Computed values

Task: estimate the HSE06+D3 result for body-centered cubic Ar (at 6 GPa).
Answer: lattice constant a 3.705 Å, mass density 2.608 g/cm^3, average nearest-neighbor distance 3.209 Å, shortest bond length from Ar to its first coordination sphere 3.209 Å, maximum first-shell Ar–neighbour separation r_max 3.209 Å and relative volume variation -40.61 %
When Ar (solid, Fm-3m) at ambient pressure is measured, the density is 1.8 g/cm³ (solid, below 84 K).

Task: estimate the HSE06 result for Ba2 La1 O6 Ta1 (space group #148) (-1.5% biaxial strain in the (11-20) plane, other dimensions held) (remark: doubtful: the cells may differ in a second way, such as a distortion that only some of them made, so their differences needn't come from the stated change).
Answer: calculated min. direct gap 5.296 eV, harmonic mean of the directional hole effective masses 1.445 mₑ, strain energy 7.036 meV atom⁻¹ and mean in-plane stress (negative in compression) -4.423 GPa

Q: What does GGA-PBEsol give for MnPdGa2 (space group P4/mmm) (remark: not the ground state)?
A: The lowest q = 0 optical phonon frequency ν_opt (minus sign if imaginary) is 88.52 cm^-1.

Task: estimate the N12 result for H6 Mg1 Pb1 Sr1 (space group #156) (remark: without LO-TO splitting).
Answer: ω_max(Γ) 1291 cm^-1